According to HSE06, a monoclinic BaSrSiS₄(10-1) slab (No. 11) (Sr-terminated, with S beneath, from the bulk band edges) has an ionization potential of 5.08 eV. According to r²SCAN with HSE06 band edges, Mo_V in monoclinic ScVO₂(SeO₃)₂ (No. 14) has a zero-phonon energy for hole capture at a centre of charge 0 of 2.54 eV, a lattice relaxation energy for hole capture by the 0 charge state of 0.89 eV, an average vibrational quantum for hole capture by a center of charge 0 of 78 meV, a lower bound on the Huang–Rhys factor S for hole capture in charge state 0 of 11.4, a classical barrier for nonradiative hole capture in charge state 0 of 0.76 eV and a vertical emission energy for radiative hole capture by the 0 state of 1.65 eV.